Simulation summary

- 4H-SiC (P63mc), Si on C's site next to vanadium (V, which isn't a vacancy) on Si's site, 4H polytype, charge -1, spin 1, on the quasi-cubic site of C and the quasi-cubic site of Si, about C3v symmetry, nucleus: Si with 3 C at 1.88 to 1.89 Å and 1 Si at 2.17 Å, 3.78 Å from the atom with the most spin, mean of 3 alike: DD-PBE0 on HSE06 geometries site spin magnetisation (Voronoi-cell integration) 0.009 electrons
- monoclinic HfO2 (P21/c), Ta on Hf's site next to interstitial N, charge -3, spin 1/2, about C1 symmetry, nucleus: Hf with 7 O at 2.03 to 2.60 Å and 1 N at 2.23 Å, 3.42 Å from the atom with the most spin: HSE06 site spin magnetisation (Voronoi-cell integration) 0.020 electrons, PAW-sphere s spin population of the atom 0.003 electrons, local p-channel spin population (PAW-sphere projection) 0.001 electrons, N_d↑ − N_d↓ in the atom's PAW sphere 0.016 electrons